First-principles data

compound; space group; system; method; wave-like tunneling fraction of κL at 300 K from the Boltzmann transport equation with a machine learning potential [%]; Γ_4ph/Γ_total of heat-carrying modes (300 K, BTE, ML potential) [%]; phonon mean-free-path at a normalised accumulated thermal conductivity of 0.5 at 300 K (Peierls–Boltzmann equation, ML interatomic potential) [nm]; phonon thermal conductivity along a at 300 K from the BTE with MLIP force constants [W/m·K]; phononic thermal conductivity κph parallel to the crystallographic b axis at 300 K from the BTE with a machine learning potential (MLP) [W/m·K]; κL along c at 300 K (MLIP-BTE) [W/m·K]
Sn2CuCoHf2; P-4m2; temperature: 300; Boltzmann equation in PET-MAD, on a structure that the potential relaxed and DFT didn't; 0.69; 4.4; 72.2; 13.31; 13.31; 10.43